DFT results

Q: What does r2SCAN give for H in an interstitial position (Hᵢ) in Co₃Ca (space group R-3m)?
A: The single-atom hydrogen binding energy in the host is 0.33 eV, the effective volume of one added hydrogen atom is 3.6 Å³ and the M_tot(host cell + one H atom) − M_tot(host cell) is -0.30 μB.

Q: What does r2SCAN give for H in an interstitial position (Hᵢ) in NbTaC₂ (space group R-3m)?
A: The single-atom hydrogen binding energy in the host is -1.72 eV, the effective volume of one added hydrogen atom is 3.9 Å³ and the M_tot(host cell + one H atom) − M_tot(host cell) is 0.00 μB.

Q: What does r2SCAN give for H in an interstitial position (Hᵢ) in Mg₂Lu (space group I4/mmm)?
A: The single-atom hydrogen binding energy in the host is 0.49 eV, the effective volume of one added hydrogen atom is -2.0 Å³ and the M_tot(host cell + one H atom) − M_tot(host cell) is 0.00 μB.

Task: estimate the r2SCAN result for H in an interstitial position (Hᵢ) in ZrUB₂₄ (space group R-3m).
Answer: single-atom hydrogen binding energy in the host -1.29 eV, effective volume of one added hydrogen atom 2.5 Å³ and M_tot(host cell + one H atom) − M_tot(host cell) 0.05 μB

Task: estimate the r2SCAN result for H in an interstitial position (Hᵢ) in V₃Ge₄Si₂ (space group C222).
Answer: single-atom hydrogen binding energy in the host -0.85 eV, effective volume of one added hydrogen atom 3.6 Å³ and M_tot(host cell + one H atom) − M_tot(host cell) 0.66 μB

Q: What does r2SCAN give for H in an interstitial position (Hᵢ) in Al₆Th₂Tb (space group P6/mmm) (remark: 4f moments left out)?
A: The single-atom hydrogen binding energy in the host is 0.17 eV, the effective volume of one added hydrogen atom is -1.0 Å³ and the M_tot(host cell + one H atom) − M_tot(host cell) is 0.00 μB.

Task: estimate the r2SCAN result for H in an interstitial position (Hᵢ) in Pt₃Ca (space group Pm-3m).
Answer: single-atom hydrogen binding energy in the host 0.19 eV, effective volume of one added hydrogen atom 4.6 Å³ and M_tot(host cell + one H atom) − M_tot(host cell) 0.00 μB

Q: What does r2SCAN give for interstitial H in NbMoSi4 (space group P6422)?
A: The single-atom hydrogen binding energy in the host is -1.05 eV, the effective volume of one added hydrogen atom is 2.5 Å³ and the M_tot(host cell + one H atom) − M_tot(host cell) is 0.00 μB.

Q: What does r2SCAN give for H in an interstitial position (Hᵢ) in Mg₂La (space group P6₃/mmc)?
A: The single-atom hydrogen binding energy in the host is 0.56 eV, the effective volume of one added hydrogen atom is 3.1 Å³ and the M_tot(host cell + one H atom) − M_tot(host cell) is 0.00 μB.

Q: What does r2SCAN give for H in an interstitial position (Hᵢ) in calcite-type AlBO₃ (space group R-3c)?
A: The single-atom hydrogen binding energy in the host is -3.46 eV, the effective volume of one added hydrogen atom is 3.0 Å³ and the M_tot(host cell + one H atom) − M_tot(host cell) is 1 μB.

Task: estimate the r2SCAN result for H in an interstitial position (Hᵢ) in Al₄NiGd (space group Cmcm).
Answer: single-atom hydrogen binding energy in the host -0.17 eV, effective volume of one added hydrogen atom 3.3 Å³ and M_tot(host cell + one H atom) − M_tot(host cell) 0.01 μB

Q: What does BEEF-vdW give for H in an interstitial position (Hᵢ) in Pt₂IrCa₃Sr₃ (space group P-62m)?
A: The single-atom hydrogen binding energy in the host is 0.50 eV, the effective volume of one added hydrogen atom is 1.3 Å³ and the M_tot(host cell + one H atom) − M_tot(host cell) is 0.00 μB.